DFT results

We ran PBEsol+DMFT on CaRuCoSi₂ [I-4m2, tetragonal] and found that its largest lasting moment of a d shell in the paramagnet is 0.097 μB, its largest instantaneous moment of a d shell is 1.383 μB and its mass enhancement of the quasiparticles is 1.163.